First-principles data

r2SCAN run on monoclinic LaHgO2Br in P2_1/m, monoclinic finished: calculated direct band gap with SOC = 2.96 eV